## Mo4AgCuAl10 (Pmmm)
r2SCAN results
density of states within about 0.4 eV of the Fermi level: 0.156 states/eV per atom